## GaAs, Ga monovacancy neighboring a S-on-As substitution, charge state 0, C_3v symmetry
HSE06 at r2SCAN's lattice results
remark: the ground state's spin is unsure; another spin is lower in r2SCAN
mean bond length d_S–Ga from the defect S to its 3 nearest Ga atoms (64-atom host supercell, 1×1×1 k-mesh): 2.378 Å